DFT results

Task: estimate the GGA-PBEsol result for Ta3Nb13 (Amm2).
Answer: near-Fermi-level density of states (DOS, window half-width ≈ 0.4 eV) 1.403 states/eV per atom

Q: What does GGA-PBEsol give for TiVCoAl (F-43m)?
A: The lowest ω_opt(Γ) (< 0 if imaginary) is 220.5 cm⁻¹.